Within r2SCAN with HSE06's shift, a-Se<sub>0.85</sub>Sn<sub>0.15</sub> (remark: a learned potential made the glass; this method failed a lab check: Tauc gap, between like materials) is found to have a calculated Tauc optical gap of 1.41 eV.